Computed values

(102)-oriented stannite Cu₂CdSnS₄ surface (I-42m, No. 121), terminated by 2 S, with Cu₂CdSn beneath, from the bulk band edges by hybrid DFT (HSE06) => electron affinity 4.70 eV
LaTaON2 (Fmmm), (001) surface, ending in LaN over TaON, from the bulk band edges by DFT (r2SCAN) => electron affinity 1.78 eV
(11-20)-oriented CuSbS₃ surface (R-3, No. 148), S-terminated, with 2 S and Cu₂Sb₂ beneath, from the bulk band edges by hybrid DFT (HSE06) => electron affinity 5.56 eV
(101)-oriented xenotime YPO₄ surface (I4₁/amd, No. 141), Y-terminated, with 2 O beneath, from the bulk band edges by hybrid DFT (HSE06) => electron affinity -1.52 eV
(001)-oriented Ag₃AsS₄ surface (I-42m, No. 121), terminated by a half layer of Ag, with 2 S beneath, from the bulk band edges by hybrid DFT (HSE06) => electron affinity 4.33 eV
(001)-oriented Tl₃PS₄ surface (Pnma, No. 62), S-terminated, with 2 Tl beneath, from the bulk band edges by r2SCAN+rVV10 => electron affinity 2.88 eV
(110)-oriented CuInSiS₄ surface (I-4, No. 82), S-terminated, with CuIn beneath, from the bulk band edges by hybrid DFT (HSE06) => electron affinity 4.40 eV
(010)-oriented AgPtAsS₂ surface (Cmc2₁, No. 36), Ag-terminated, with S beneath, from the bulk band edges by DFT (r2SCAN) => electron affinity 4.24 eV
(2-1-14)-oriented MnInGaF₆ surface (P312, No. 149), terminated by 2 F (out of MnInGaF₄), with F, MnInGaF₂ (out of MnInGaF₄) and F beneath, from the bulk band edges by r2SCAN+U => electron affinity 2.95 eV
Cs2KTiF6 (Immm), (101) surface, ending in half a plane of K over Cs, from the bulk band edges by hybrid DFT (HSE06) (remark: The ionisation energy lies outside the usual range, so it may be wrong) => electron affinity -0.91 eV
LiB6C (Amm2), (010) surface, ending in Li over 2 B, from the bulk band edges by DFT (r2SCAN) => electron affinity 3.59 eV
(010)-oriented Ge₃F₈ surface (P2₁/c, No. 14), terminated by 2 F, with GeF beneath, from the bulk band edges by hybrid DFT (HSE06) => electron affinity 3.08 eV
(01-1)-oriented Cu₉O₂(PO₄)₄(OH)₂ surface (P-1, No. 2), O-terminated, with Cu beneath, from the bulk band edges by DFT (r2SCAN) => electron affinity 5.27 eV
(010)-oriented double perovskite La₂ZnTiO₆ surface, O-terminated, with O and La beneath, from the bulk band edges by hybrid DFT (HSE06) => electron affinity 2.18 eV
MnO(SO₄) (C2/c, No. 15), (11-1) surface plane, O-terminated, with Mn beneath, from the bulk band edges by hybrid DFT (HSE06) => electron affinity 5.82 eV
(010)-oriented SnSiS₃ surface (P2₁/c, No. 14), S-terminated, with Sn beneath, from the bulk band edges by hybrid DFT (HSE06) => electron affinity 3.61 eV